{"formula": "fluorinated monoclinic HfO2(-111), with 18.3 F per nm²", "case": "O atom (bonded to H and C, and to Hf of the surface; donating an H bond to F) of intact adsorbed EtOH, coverage 0.76 per nm²", "xc": "PBEsol ΔSCF on r2SCAN+rVV10 geometries", "remark": "its lab check passed, but had no case like this; the surface is metastable, as it has a lower form; a bond of the surface opens", "O 1s binding energy (referenced to the vacuum level of the adsorbate-free surface, calibrated to one measured line) [eV]": 539.73, "O 1s BE shift from the substrate signal [eV]": 1.90}
{"formula": "SiClCH3(a) → SiCH3(a) + Cl(a) on the Si-terminated (111) face of CoSi2", "xc": "RPBE//rev-vdW-DF2", "remark": "not checked against measurements", "reaction energy with each species adsorbed separately [eV]": -0.05}